Relaxed structures from a DFT study of these cases:
- cleavage on the (0001) plane of NbSi2 (P6222); C40 structure
- the (0001) surface of NbSi2 (P6222); C40 structure, cut between atomic planes 2.19 Å apart, with Nb and Si outermost on both sides

They can include metastable forms, forms that only their symmetry keeps from distorting, and reference structures, such as a clean host or a free molecule. Many lattices were held, and may come from another functional. Learned potentials proposed many of the starting structures, and made any amorphous part.

A slab (9 Nb and 18 Si atoms), relaxed in r2SCAN with the first 6 atoms held:
27
Lattice="4.7955 0 0 2.3977 4.153 0 0 0 32.2" pbc="T T F"
Nb 2.398 0 15.023
Si 4.795 1.315 15.023
Si 2.398 2.838 15.023
Si 3.657 0.658 17.216
Nb 1.199 2.076 17.216
Si 3.537 3.495 17.216
Si 6.054 3.234 6.273
Nb 3.653 1.886 6.394
Si 2.402 2.808 8.392
Nb 4.799 4.133 8.409
Si 4.813 1.271 8.499
Si 3.642 0.669 10.615
Nb 1.203 2.081 10.637
Si 3.541 3.489 10.631
Si 1.14 0.656 12.825
Nb 3.6 2.079 12.831
Si 6.06 3.498 12.834
Si 1.123 0.668 19.405
Nb 3.597 2.077 19.43
Si 6.069 3.488 19.404
Nb 2.398 0.003 21.555
Si 4.813 1.312 21.633
Si 2.38 2.845 21.631
Si 3.481 0.825 23.79
Nb 5.995 2.079 23.801
Si 3.713 3.336 23.788
Si 4.797 0.006 25.459

A slab (9 Nb and 18 Si atoms), relaxed in r2SCAN with the first 6 atoms held:
27
Lattice="4.7955 0 0 2.3977 4.153 0 0 0 32.2" pbc="T T F"
Nb 2.398 0 15.023
Si 4.795 1.315 15.023
Si 2.398 2.838 15.023
Si 3.657 0.658 17.216
Nb 1.199 2.076 17.216
Si 3.537 3.495 17.216
Si 4.988 2.591 6.296
Nb 2.567 4 6.448
Si 4.777 1.413 8.413
Nb 4.819 4.146 8.429
Si 2.49 2.653 8.523
Si 3.641 0.634 10.646
Si 3.541 3.517 10.625
Nb 5.988 2.068 10.658
Si 1.135 0.646 12.84
Nb 3.596 2.074 12.814
Si 6.054 3.501 12.834
Si 1.123 0.667 19.403
Nb 3.596 2.078 19.43
Si 6.07 3.487 19.404
Nb 2.398 0 21.554
Si 4.814 1.31 21.632
Si 2.378 2.843 21.631
Si 3.483 0.819 23.787
Nb 1.199 2.077 23.801
Si 3.709 3.333 23.785
Si 0.001 0.001 25.46

A slab (9 Nb and 18 Si atoms), relaxed in r2SCAN with the first 9 atoms held:
27
Lattice="4.7955 0 0 2.3977 4.153 0 0 0 30" pbc="T T F"
Si 3.657 0.658 12.83
Nb 1.199 2.076 12.83
Si 3.537 3.495 12.83
Si 1.139 0.658 15.023
Nb 3.597 2.077 15.023
Si 6.054 3.495 15.023
Nb 2.398 0 17.216
Si 4.795 1.315 17.216
Si 2.398 2.838 17.216
Si 3.544 0.72 6.226
Si 3.642 3.44 6.226
Nb 5.991 2.08 6.288
Si 1.122 0.671 8.413
Si 6.065 3.488 8.413
Nb 3.594 2.08 8.479
Nb 2.396 0.003 10.625
Si 4.806 1.315 10.638
Si 2.383 2.843 10.638
Si 3.654 0.644 19.408
Nb 1.201 2.074 19.421
Si 3.543 3.506 19.408
Si 1.144 0.638 21.633
Nb 3.6 2.074 21.569
Si 6.057 3.511 21.633
Si 4.808 1.442 23.822
Si 2.394 2.708 23.821
Nb 4.8 4.151 23.757

A slab (18 Nb and 36 Si atoms), relaxed in r2SCAN with the first 18 atoms held:
54
Lattice="4.7955 0 0 0 8.306 0 0 0 30" pbc="T T F"
Si 3.657 0.658 12.83
Nb 1.199 2.076 12.83
Si 3.537 3.495 12.83
Si 1.259 4.811 12.83
Nb 3.597 6.23 12.83
Si 1.139 7.648 12.83
Si 1.139 0.658 15.023
Nb 3.597 2.076 15.023
Si 1.259 3.495 15.023
Si 3.537 4.811 15.023
Nb 1.199 6.23 15.023
Si 3.657 7.648 15.023
Nb 2.398 0 17.216
Si 0 1.315 17.216
Si 2.398 2.838 17.216
Nb 0 4.153 17.216
Si 2.398 5.468 17.216
Si 0 6.991 17.216
Si 3.533 0.702 6.209
Si 3.66 3.451 6.209
Si 1.136 4.855 6.209
Si 1.262 7.604 6.209
Nb 1.199 2.076 6.302
Nb 3.597 6.23 6.302
Si 1.124 0.664 8.416
Si 1.274 3.489 8.416
Si 3.522 4.817 8.416
Si 3.671 7.642 8.416
Nb 3.597 2.076 8.467
Nb 1.199 6.23 8.467
Nb 2.398 0 10.627
Si 0.012 1.317 10.636
Si 2.386 2.836 10.636
Nb 0 4.153 10.627
Si 2.409 5.47 10.636
Si 4.784 6.989 10.636
Si 3.65 0.647 19.409
Nb 1.199 2.076 19.42
Si 3.543 3.506 19.409
Si 1.252 4.8 19.409
Nb 3.597 6.23 19.42
Si 1.146 7.659 19.409
Si 1.141 0.641 21.634
Nb 3.597 2.076 21.571
Si 1.256 3.512 21.634
Si 3.539 4.794 21.634
Nb 1.199 6.23 21.571
Si 3.654 7.665 21.634
Nb 2.398 0 23.754
Si 0.011 1.433 23.823
Si 2.387 2.72 23.823
Nb 0 4.153 23.754
Si 2.409 5.586 23.823
Si 4.784 6.873 23.823

A slab (18 Nb and 36 Si atoms), relaxed in r2SCAN with the first 18 atoms held:
54
Lattice="4.7955 0 0 0 8.306 0 0 0 30" pbc="T T F"
Si 3.658 0.658 12.83
Nb 1.2 2.076 12.83
Si 3.538 3.495 12.83
Si 1.26 4.811 12.83
Nb 3.598 6.229 12.83
Si 1.14 7.648 12.83
Si 1.14 0.658 15.023
Nb 3.598 2.076 15.023
Si 1.26 3.495 15.023
Si 3.538 4.811 15.023
Nb 1.2 6.229 15.023
Si 3.658 7.648 15.023
Nb 2.399 0 17.216
Si 0.001 1.315 17.216
Si 2.399 2.838 17.216
Nb 0.001 4.153 17.216
Si 2.399 5.468 17.216
Si 0.001 6.991 17.216
Si 3.531 0.703 6.211
Si 3.665 3.45 6.211
Si 1.133 4.856 6.211
Si 1.267 7.603 6.211
Nb 1.2 2.076 6.307
Nb 3.598 6.229 6.307
Si 1.125 0.663 8.418
Si 1.275 3.49 8.418
Si 3.523 4.816 8.418
Si 3.672 7.643 8.418
Nb 3.598 2.076 8.47
Nb 1.2 6.229 8.47
Nb 2.399 0 10.628
Si 0.013 1.317 10.638
Si 2.386 2.836 10.638
Nb 0.001 4.153 10.628
Si 2.411 5.47 10.638
Si 4.784 6.989 10.638
Si 3.675 0.656 19.392
Nb 1.2 2.076 19.411
Si 3.52 3.497 19.392
Si 1.277 4.809 19.392
Nb 3.598 6.229 19.411
Si 1.123 7.65 19.392
Nb 3.598 2.076 21.543
Nb 1.2 6.229 21.543
Si 1.284 0.653 21.624
Si 1.115 3.5 21.624
Si 3.682 4.806 21.624
Si 3.513 7.653 21.624
Nb 0.001 0 23.706
Nb 2.399 4.153 23.706
Si 2.406 1.456 23.817
Si 4.789 2.697 23.817
Si 0.008 5.609 23.817
Si 2.392 6.85 23.817
